First-principles data

r²SCAN predicts that w-ZnO with 12.5% Sc and 6.25% compensating vacancies on the cation sublattice (zero stress, single Zn₃₉Sc₆O₄₈ SQS, homogeneous polarization switching via the nonpolar h-BN-like phase) has a ½ΔP on switching, c-axis component of 68.5 μC/cm².

LDA predicts that wurtzite Al0.67Sc0.33N with Y on 16.7% of the cation sites ((0001) film at +2% biaxial strain, one quasi-random Al24Sc16Y8N48 cell, uniform polarization reversal through the layered hexagonal structure) has a ½ΔP on switching, c-axis component of 63.4 μC/cm².